Relaxed structures from a DFT study of Ir on Si's site at the Lomer edge dislocation in Si (Fd-3m)

They can include metastable forms and reference structures, such as a clean host or a free molecule. Learned potentials proposed many of the starting structures, and made any amorphous part.

The defect in the dipole's cell (IrSi559, charge -1), relaxed in r2SCAN:
560
Lattice="19.118 -19.3038 -1.9265 19.1181 19.3038 1.9234 0 0 15.3992" pbc="T T T"
Si 19.203 -17.245 -0.001
Si 21.219 -15.86 -0.001
Si 17.391 -15.84 -0.001
Si 15.893 -11.683 -0.001
Si 19.633 -11.731 -0.002
Si 23.475 -11.718 -0.002
Si 12.125 -11.565 0.001
Si 14.047 -10.299 0.001
Si 17.782 -10.318 -0.001
Si 21.556 -10.331 -0.003
Si 25.453 -10.348 -0.004
Si 8.277 -6.475 0.001
Si 12.116 -6.475 0.001
Si 15.826 -6.312 0.001
Si 19.535 -6.186 -0.002
Si 23.422 -6.113 -0.021
Si 27.374 -5.984 -0.017
Si 31.301 -6.047 0.009
Si 10.195 -5.239 0.001
Si 6.495 -5.024 0.001
Si 13.898 -5.024 0
Si 17.576 -4.814 -0.001
Si 21.394 -4.789 -0.008
Si 25.317 -4.655 -0.048
Si 33.36 -4.744 -0.002
Si 29.374 -4.567 -0.031
Si 9.002 -1.243 0
Si 11.383 -1.244 0
Si 5.415 -0.762 0.001
Si 14.967 -0.761 0
Si 1.548 -0.706 0.001
Si 18.832 -0.7 0
Si 35.916 -0.666 -0.003
Si 22.692 -0.64 -0.006
Si 31.981 -0.557 -0.016
Si 27.058 -1.889 1.85
Si 18.853 -18.589 1.924
Si 17.581 -14.483 1.923
Si 21.399 -14.488 1.923
Si 19.533 -13.1 1.923
Si 23.399 -13.123 1.922
Si 15.82 -12.999 1.922
Si 10.195 -9.018 1.926
Si 14.048 -9.017 1.928
Si 17.785 -8.982 1.924
Si 21.564 -8.932 1.916
Si 25.458 -8.907 1.917
Si 29.315 -8.908 1.92
Si 8.265 -7.751 1.926
Si 12.126 -7.751 1.926
Si 15.891 -7.626 1.926
Si 19.628 -7.555 1.922
Si 23.482 -7.533 1.907
Si 27.383 -7.448 1.906
Si 10.194 -3.992 1.925
Si 6.585 -3.722 1.926
Si 13.804 -3.721 1.925
Si 17.386 -3.456 1.924
Si 21.215 -3.424 1.921
Si 25.163 -3.326 1.916
Si 33.471 -3.341 1.92
Si 29.32 -3.112 1.896
Si 8.506 -2.476 1.925
Si 11.882 -2.477 1.925
Si 4.99 -2.097 1.926
Si 15.398 -2.095 1.924
Si 19.192 -2.047 1.922
Si 23.051 -2.003 1.913
Si 35.576 -2.019 1.922
Si 31.574 -1.895 1.916
Si 7.939 1.901 1.925
Si 12.443 1.9 1.925
Si 3.941 2.028 1.926
Si 16.441 2.027 1.925
Si 20.293 2.063 1.926
Si 24.082 2.099 1.917
Si 34.524 2.097 1.92
Si 27.603 2.427 1.897
Si 30.992 2.452 1.905
Si 10.191 3.119 1.925
Si 14.337 3.348 1.926
Si 6.045 3.351 1.925
Si 18.281 3.443 1.927
Si 22.105 3.466 1.928
Si 25.697 3.703 1.916
Si 32.912 3.707 1.917
Si 29.292 3.954 1.904
Si 8.259 7.499 1.924
Si 12.13 7.493 1.925
Si 16.038 7.572 1.926
Si 19.878 7.565 1.926
Si 23.615 7.619 1.924
Si 27.381 7.74 1.923
Si 10.197 8.943 1.924
Si 14.062 8.938 1.926
Si 17.957 8.958 1.926
Si 21.727 8.982 1.925
Si 25.459 9.005 1.924
Si 29.312 9.006 1.923
Si 23.687 12.991 1.925
Si 16.127 13.135 1.928
Si 19.986 13.107 1.926
Si 18.126 14.497 1.925
Si 21.937 14.487 1.925
Si 19.202 -17.245 3.849
Si 21.219 -15.859 3.849
Si 17.391 -15.839 3.849
Si 15.89 -11.687 3.849
Si 19.634 -11.73 3.846
Si 23.474 -11.717 3.846
Si 12.116 -11.581 3.85
Si 14.039 -10.309 3.849
Si 17.78 -10.32 3.849
Si 21.557 -10.328 3.843
Si 25.452 -10.347 3.844
Si 12.115 -6.474 3.85
Si 15.826 -6.311 3.849
Si 19.532 -6.188 3.848
Si 23.4 -6.151 3.846
Si 27.354 -6.018 3.843
Si 31.277 -6.028 3.845
Si 10.195 -5.238 3.85
Si 13.897 -5.024 3.85
Si 17.576 -4.814 3.848
Si 21.394 -4.796 3.846
Si 25.29 -4.722 3.842
Si 33.342 -4.736 3.847
Si 29.316 -4.556 3.837
Si 9.003 -1.242 3.85
Si 14.973 -0.762 3.849
Si 18.844 -0.706 3.849
Si 22.717 -0.663 3.846
Si 35.908 -0.665 3.847
Si 26.66 -0.551 3.817
Si 31.965 -0.549 3.844
Si 12.838 0.549 3.85
Si 16.779 0.672 3.849
Si 20.653 0.715 3.848
Si 24.526 0.768 3.84
Si 34.099 0.766 3.847
Si 28.118 1.233 3.842
Si 30.501 1.236 3.844
Si 10.192 4.582 3.85
Si 6.171 4.751 3.85
Si 25.61 5.009 3.843
Si 33.011 5.011 3.843
Si 29.301 5.207 3.834
Si 8.232 6.049 3.849
Si 23.683 6.302 3.847
Si 27.392 6.459 3.845
Si 31.221 6.452 3.841
Si 22.122 15.845 3.85
Si 18.299 15.87 3.849
Si 20.314 17.253 3.849
Si 8.275 -6.474 3.85
Si 6.493 -5.024 3.85
Si 11.385 -1.243 3.85
Si 5.413 -0.762 3.851
Si 1.544 -0.706 3.851
Si 7.547 0.549 3.85
Si 3.607 0.673 3.851
Si 14.214 4.747 3.851
Si 18.107 4.812 3.851
Si 21.922 4.818 3.852
Si 12.154 6.045 3.85
Si 16.108 6.171 3.852
Si 19.973 6.198 3.852
Si 17.961 10.347 3.852
Si 21.729 10.316 3.851
Si 25.461 10.288 3.85
Si 14.067 10.366 3.856
Si 16.046 11.734 3.852
Si 19.886 11.739 3.851
Si 23.619 11.677 3.85
Si 12.15 11.817 3.854
Si 18.853 -18.589 5.774
Si 17.583 -14.481 5.774
Si 21.399 -14.486 5.773
Si 19.536 -13.097 5.774
Si 23.399 -13.121 5.773
Si 15.821 -12.999 5.776
Si 10.195 -9.018 5.774
Si 14.047 -9.017 5.771
Si 17.783 -8.982 5.773
Si 21.555 -8.943 5.773
Si 25.453 -8.917 5.773
Si 29.312 -8.912 5.773
Si 8.264 -7.751 5.774
Si 12.125 -7.75 5.774
Si 15.89 -7.626 5.773
Si 19.626 -7.556 5.773
Si 23.471 -7.554 5.773
Si 27.378 -7.463 5.773
Si 10.194 -3.992 5.775
Si 6.584 -3.721 5.775
Si 13.805 -3.722 5.774
Si 17.387 -3.457 5.774
Si 21.214 -3.43 5.774
Si 25.161 -3.335 5.773
Si 33.466 -3.341 5.773
Si 29.313 -3.107 5.773
Si 8.506 -2.476 5.774
Si 11.883 -2.478 5.775
Si 4.988 -2.097 5.775
Si 15.399 -2.096 5.774
Si 19.195 -2.049 5.774
Si 23.053 -2.012 5.774
Si 35.573 -2.018 5.773
Si 27.053 -1.891 5.773
Si 31.57 -1.893 5.773
Si 7.939 1.902 5.775
Si 12.445 1.9 5.775
Si 3.941 2.028 5.775
Si 16.446 2.025 5.774
Si 20.305 2.056 5.774
Si 24.104 2.092 5.774
Si 34.523 2.099 5.773
Si 27.619 2.462 5.773
Si 30.998 2.467 5.773
Si 10.192 3.119 5.775
Si 14.34 3.348 5.775
Si 6.045 3.352 5.775
Si 18.289 3.439 5.774
Si 22.117 3.459 5.774
Si 25.701 3.714 5.773
Si 32.919 3.715 5.773
Si 29.307 3.98 5.773
Si 8.258 7.499 5.774
Si 12.129 7.494 5.775
Si 16.038 7.571 5.778
Si 19.878 7.565 5.775
Si 23.618 7.613 5.774
Si 27.383 7.731 5.774
Si 10.194 8.944 5.772
Si 14.063 8.936 5.779
Si 17.957 8.958 5.776
Si 21.729 8.978 5.774
Si 25.462 9 5.774
Si 29.311 9.002 5.773
Si 23.684 12.992 5.774
Si 16.115 13.139 5.775
Si 19.98 13.109 5.775
Si 18.117 14.499 5.774
Si 21.932 14.487 5.774
Si 19.203 -17.244 7.699
Si 21.219 -15.859 7.698
Si 17.391 -15.839 7.698
Si 15.894 -11.683 7.7
Si 19.635 -11.729 7.701
Si 23.475 -11.717 7.7
Si 12.125 -11.565 7.699
Si 14.047 -10.299 7.698
Si 17.782 -10.318 7.699
Si 21.558 -10.328 7.703
Si 25.452 -10.347 7.703
Si 8.275 -6.475 7.699
Si 12.115 -6.474 7.699
Si 15.824 -6.312 7.698
Si 19.531 -6.189 7.699
Si 23.4 -6.151 7.701
Si 27.354 -6.018 7.703
Si 31.277 -6.028 7.701
Si 10.194 -5.239 7.699
Si 6.493 -5.024 7.699
Si 13.897 -5.024 7.699
Si 17.575 -4.815 7.699
Si 21.394 -4.797 7.701
Si 25.29 -4.722 7.704
Si 33.342 -4.737 7.7
Si 29.316 -4.556 7.71
Si 9.003 -1.242 7.699
Si 11.385 -1.244 7.7
Si 5.413 -0.762 7.7
Si 14.973 -0.762 7.699
Si 1.544 -0.706 7.7
Si 18.844 -0.706 7.699
Si 22.717 -0.663 7.702
Si 35.908 -0.665 7.698
Si 26.659 -0.551 7.73
Si 31.965 -0.549 7.702
Si 7.547 0.549 7.7
Si 12.838 0.549 7.699
Si 3.607 0.673 7.7
Si 16.78 0.672 7.699
Si 20.653 0.715 7.7
Si 24.526 0.769 7.707
Si 34.098 0.766 7.698
Si 28.118 1.233 7.704
Si 30.501 1.236 7.703
Si 10.191 4.583 7.699
Si 14.213 4.746 7.699
Si 6.171 4.752 7.699
Si 18.109 4.809 7.698
Si 21.923 4.817 7.697
Si 25.61 5.008 7.704
Si 33.012 5.011 7.703
Si 29.302 5.207 7.712
Si 12.153 6.046 7.699
Si 8.231 6.051 7.7
Si 16.11 6.167 7.699
Si 19.974 6.197 7.697
Si 23.683 6.301 7.7
Si 27.392 6.458 7.702
Si 31.221 6.451 7.705
Si 17.957 10.35 7.699
Si 21.727 10.317 7.698
Si 25.46 10.288 7.697
Si 14.059 10.376 7.7
Si 16.041 11.738 7.7
Si 19.883 11.74 7.699
Si 23.617 11.678 7.698
Si 12.134 11.832 7.7
Si 22.12 15.845 7.699
Si 18.295 15.87 7.699
Si 20.312 17.253 7.699
Si 18.857 -18.59 9.623
Si 17.583 -14.483 9.624
Si 21.399 -14.488 9.624
Si 19.534 -13.1 9.624
Si 23.399 -13.123 9.624
Si 15.823 -12.997 9.624
Si 10.196 -9.017 9.624
Si 14.049 -9.014 9.624
Si 17.785 -8.981 9.624
Si 21.564 -8.932 9.631
Si 25.458 -8.907 9.629
Si 29.315 -8.908 9.626
Si 8.264 -7.75 9.624
Si 12.126 -7.75 9.624
Si 15.892 -7.625 9.624
Si 19.628 -7.555 9.625
Si 23.482 -7.533 9.639
Si 27.383 -7.449 9.64
Si 10.194 -3.992 9.624
Si 6.585 -3.722 9.624
Si 13.804 -3.722 9.624
Si 17.386 -3.457 9.623
Si 21.214 -3.424 9.626
Si 25.163 -3.327 9.63
Si 33.471 -3.341 9.626
Si 8.506 -2.477 9.624
Si 11.882 -2.478 9.625
Si 4.99 -2.097 9.625
Si 15.398 -2.095 9.624
Si 19.192 -2.047 9.626
Si 23.051 -2.003 9.634
Si 35.576 -2.019 9.623
Si 31.574 -1.895 9.631
Si 7.939 1.902 9.624
Si 12.443 1.9 9.624
Si 3.941 2.028 9.625
Si 16.441 2.027 9.623
Si 20.293 2.062 9.622
Si 24.082 2.099 9.631
Si 34.524 2.098 9.624
Si 27.603 2.427 9.649
Si 30.992 2.452 9.642
Si 10.191 3.119 9.624
Si 14.337 3.348 9.624
Si 6.045 3.352 9.624
Si 18.282 3.442 9.623
Si 22.105 3.466 9.621
Si 25.697 3.703 9.631
Si 32.912 3.708 9.628
Si 29.292 3.954 9.643
Si 8.258 7.499 9.626
Si 12.129 7.494 9.624
Si 16.038 7.57 9.621
Si 19.879 7.564 9.622
Si 23.615 7.618 9.623
Si 27.381 7.739 9.624
Si 10.194 8.944 9.627
Si 14.063 8.935 9.621
Si 17.957 8.957 9.622
Si 21.727 8.981 9.622
Si 25.459 9.005 9.623
Si 29.312 9.006 9.623
Si 23.684 12.991 9.622
Si 16.115 13.139 9.625
Si 19.98 13.108 9.624
Si 18.117 14.498 9.624
Si 21.932 14.487 9.623
Si 29.32 -3.112 9.651
Si 27.058 -1.889 9.696
Si 19.204 -17.245 11.549
Si 21.219 -15.86 11.548
Si 17.392 -15.84 11.548
Si 15.893 -11.683 11.549
Si 19.633 -11.731 11.549
Si 23.475 -11.718 11.549
Si 12.124 -11.566 11.549
Si 14.046 -10.299 11.549
Si 17.782 -10.318 11.549
Si 21.556 -10.331 11.55
Si 8.276 -6.475 11.549
Si 12.116 -6.474 11.549
Si 15.827 -6.31 11.549
Si 19.535 -6.186 11.549
Si 31.3 -6.046 11.538
Si 10.195 -5.239 11.549
Si 6.495 -5.024 11.549
Si 13.898 -5.024 11.549
Si 17.576 -4.813 11.549
Si 33.36 -4.745 11.548
Si 9.002 -1.243 11.549
Si 11.383 -1.244 11.549
Si 5.415 -0.762 11.55
Si 14.967 -0.761 11.548
Si 1.548 -0.706 11.549
Si 18.831 -0.701 11.548
Si 35.916 -0.666 11.548
Si 7.548 0.549 11.549
Si 12.834 0.549 11.549
Si 3.609 0.673 11.55
Si 16.771 0.674 11.549
Si 20.635 0.723 11.546
Si 34.103 0.762 11.548
Si 10.192 4.582 11.549
Si 14.213 4.747 11.549
Si 6.172 4.751 11.55
Si 18.105 4.812 11.548
Si 21.919 4.821 11.547
Si 25.606 5.015 11.55
Si 33.014 5.015 11.549
Si 29.309 5.228 11.549
Si 12.153 6.045 11.549
Si 16.107 6.171 11.548
Si 19.971 6.2 11.547
Si 23.68 6.305 11.547
Si 27.39 6.464 11.548
Si 31.23 6.463 11.546
Si 17.961 10.346 11.547
Si 21.729 10.317 11.548
Si 25.46 10.289 11.548
Si 14.067 10.366 11.543
Si 16.047 11.733 11.547
Si 19.886 11.739 11.548
Si 23.618 11.678 11.547
Si 12.149 11.817 11.546
Si 22.122 15.844 11.548
Si 18.299 15.869 11.549
Si 20.314 17.253 11.548
Si 25.453 -10.348 11.55
Si 23.423 -6.113 11.568
Si 27.374 -5.984 11.563
Si 21.395 -4.789 11.555
Si 25.317 -4.655 11.593
Si 29.374 -4.567 11.578
Si 22.692 -0.64 11.554
Si 31.981 -0.557 11.562
Si 24.516 0.776 11.554
Si 28.095 1.178 11.589
Si 30.488 1.209 11.564
Si 8.232 6.049 11.55
Si 26.599 -0.612 11.717
Si 18.857 -18.59 13.474
Si 17.583 -14.483 13.473
Si 21.399 -14.488 13.473
Si 19.534 -13.1 13.473
Si 23.399 -13.123 13.473
Si 15.823 -12.997 13.474
Si 10.195 -9.016 13.474
Si 14.049 -9.014 13.474
Si 17.785 -8.981 13.474
Si 21.56 -8.936 13.473
Si 25.458 -8.908 13.473
Si 29.317 -8.908 13.473
Si 8.264 -7.75 13.475
Si 12.126 -7.749 13.474
Si 15.892 -7.624 13.474
Si 19.628 -7.554 13.473
Si 23.477 -7.541 13.473
Si 27.385 -7.452 13.473
Si 10.194 -3.993 13.475
Si 6.588 -3.723 13.475
Si 13.8 -3.722 13.474
Si 17.375 -3.456 13.474
Si 21.189 -3.415 13.473
Si 33.527 -3.348 13.473
Si 25.209 -3.115 13.473
Si 29.421 -3.075 13.474
Si 8.507 -2.477 13.474
Si 11.88 -2.478 13.475
Si 4.996 -2.097 13.475
Si 15.39 -2.095 13.474
Si 19.175 -2.044 13.474
Si 23.016 -1.995 13.473
Ir 27.202 -1.966 13.472
Si 35.608 -2.025 13.472
Si 31.639 -1.938 13.473
Si 7.939 1.901 13.474
Si 12.442 1.901 13.474
Si 3.942 2.027 13.475
Si 16.439 2.028 13.474
Si 20.291 2.064 13.474
Si 24.073 2.106 13.473
Si 34.525 2.098 13.472
Si 27.618 2.476 13.473
Si 30.994 2.462 13.473
Si 10.191 3.119 13.474
Si 14.335 3.349 13.474
Si 6.046 3.351 13.474
Si 18.279 3.443 13.474
Si 22.101 3.471 13.474
Si 25.688 3.712 13.473
Si 32.916 3.71 13.473
Si 29.311 3.984 13.473
Si 8.259 7.499 13.475
Si 12.13 7.493 13.475
Si 16.037 7.572 13.474
Si 19.878 7.564 13.474
Si 23.614 7.618 13.473
Si 27.381 7.74 13.473
Si 10.197 8.942 13.476
Si 14.062 8.938 13.473
Si 17.957 8.958 13.474
Si 21.727 8.981 13.473
Si 25.458 9.005 13.473
Si 29.312 9.006 13.473
Si 23.687 12.991 13.473
Si 16.127 13.134 13.471
Si 19.986 13.107 13.473
Si 18.126 14.497 13.474
Si 21.937 14.487 13.473
Si 26.6 -0.613 15.228
Si 7.548 0.55 15.4
Si 12.835 0.55 15.399
Si 3.609 0.673 15.4
Si 16.771 0.675 15.399
Si 20.635 0.724 15.402
Si 24.516 0.776 15.392
Si 34.103 0.762 15.396
Si 28.095 1.178 15.356
Si 30.487 1.209 15.382
Si 10.192 4.582 15.399
Si 14.213 4.747 15.4
Si 6.172 4.751 15.399
Si 18.105 4.812 15.399
Si 21.919 4.821 15.4
Si 25.606 5.015 15.396
Si 33.014 5.015 15.396
Si 29.309 5.228 15.397
Si 8.232 6.049 15.399
Si 12.154 6.045 15.4
Si 16.107 6.172 15.4
Si 19.971 6.2 15.4
Si 23.68 6.305 15.399
Si 27.39 6.464 15.398
Si 31.23 6.463 15.399
Si 17.961 10.348 15.399
Si 21.728 10.317 15.398
Si 25.46 10.29 15.398
Si 14.065 10.37 15.399
Si 16.046 11.735 15.399
Si 19.886 11.74 15.399
Si 23.618 11.679 15.398
Si 12.149 11.824 15.399
Si 22.132 15.844 15.399
Si 18.323 15.867 15.399
Si 20.328 17.252 15.398
